Calculations on the band of the C-H stretch of CH bonded to two C and Ru (4 modes per cell) at the reacting site before the step C5H5* + H* → CpH (earlier: CpH dissociates at a bond to H) on adsorbate-free Ru(0001) (cell area 1.0 nm²) with r2SCAN+rVV10 (remark: not checked against measurements) yield an out-of-plane IR intensity per cell of 0.2 km/mol.